* Ag12Sn2BiAs [I4/mmm]: MACE-MPA-0 (machine-learned potential) bulk modulus B 69 GPa
* LiLuNiSi [F-43m], on the lattice of LiScNiSi: DFT (PBEsol) bulk modulus B 154 GPa
* FeIr2Al4 [P4/mmm]: MACE-MPA-0 (machine-learned potential) bulk modulus B 184 GPa
* Pt4Ag3 [R3]: EAM (force field) bulk modulus B 223 GPa